DFT results

## Hf grain-boundary diffusion in fcc Cu along the Σ5 (310)[001] symmetric tilt boundary
GGA-PBEsol results
remark: the same calculation in r2SCAN missed its lab check
energy of substitutional Hf above the most favourable Hf configuration there: 0.00 eV
excess energy of the Hf_Cu–V_Cu defect complex over the most favorable Hf state there: 0.66 eV
energy of interstitial or interstitialcy Hf above the most favourable Hf configuration there: 0.26 eV